BEEF-vdW on rev-vdW-DF2 geometries gives an ordered monolayer of the phosphonic acid C11H25O3P (R-PO(OH)2 → RPO3H* + ½ H2, R = undecyl) on bare Al(111) (remark: not checked against measurements; a thicker slab binds a little more weakly; a small difference, which magnifies errors) an energy change per molecule added on taking the packing density from 3.63 to 4.15 per nm² (negative if energy is released) of -2.5 eV and an energy change per molecule added on taking the packing density from 4.15 to 4.84 per nm² (negative if energy is released) of -1.2 eV.
r2SCAN+rVV10 gives the band of the Si-O stretch of OH bonded to Si (mixed with the bend of OH bonded to Si; motion of the slab's own bonds; one mode per cell) at the reacting site before the step O-Hf(OMe)3* → O-HfH(OMe)2* + H2C=O (earlier: Hf(OMe)4 monomer binds at O-H and loses OMe as MeOH) on Q³ α-cristobalite SiO2(101) surface (4.9 SiOH nm⁻²) (1.6 nm² cell) a mean length of the bonds involved in the stretch of 1.616 angstrom, a longitudinal Cartesian force constant between the bonded atoms of 27.7 eV/Å² and an assigned motion's contribution to the vibrational band of 37 %.